Crystal, Symmetry, Method, Result
CaMo2O4, Pnma, r²SCAN+U, "a-axis hole effective mass 9.1 m0; hole effective mass along [010] 20 m0; c-axis hole mass m_h,c 34 m0"
TlNiSbCl6, "P312, no. 149", r²SCAN+U+rVV10, "m_h* (ab plane) 2.5 m0; c-axis hole mass m_h,c 2.1 m0"
Rb2AgI3, "Pnma, no. 62", r²SCAN+rVV10, "hole effective mass along [010] 2.8 m0; a-axis hole effective mass 13 m0; c-axis hole mass m_h,c 15 m0"
KHIF, Cm, r²SCAN+rVV10, hole effective mass along [010] 2.0 m0; m_h at 2° to [100] 2.1 m0; hole mass 2° off the ab-plane normal 11 m0
K2NdAcO4, "P2/m, no. 10", r²SCAN, a-axis hole effective mass 0.80 m0; hole effective mass along [010] 1.4 m0; effective hole mass along the ab-plane normal 5.8 m0
SrMg3TiN4, "I4_1/a, no. 88", r²SCAN, "m_h* (ab plane) 2.3 m0; c-axis hole mass m_h,c 3.2 m0"
RbCdAuSe2, "Cmme, no. 67", r²SCAN+rVV10, "hole effective mass along [010] 0.44 m0; c-axis hole mass m_h,c 0.72 m0; a-axis hole effective mass 2.8 m0"
FrGaH3, "C2/m, no. 12", r²SCAN, m_h at 17° to [100] 1.1 m0; hole effective mass along [010] 5.6 m0; hole mass 17° off the ab-plane normal 8.1 m0
MnSc2CrO6, "P2_1/c, no. 14", r²SCAN+U, hole effective mass along [010] 2.7 m0; hole effective mass at 5° from the a* axis 4.3 m0; hole effective mass m_h* at 5° from [001] 8.3 m0
PrEr3S6, "P2_1/m, no. 11", r²SCAN, effective hole mass 3° away from the [10−1] direction 0.35 m0; hole effective mass along [010] 1.4 m0; effective hole mass 5° away from the [101] direction 1.9 m0
CaCuP4O12, "C2/c, no. 15", r²SCAN, "c-axis hole mass m_h,c 45 m0"
MgPTe3, "C2/m, no. 12", r²SCAN+rVV10, hole effective mass along [010] 0.47 m0; m_h at 6° to [100] 0.49 m0; hole mass 6° off the ab-plane normal 2.7 m0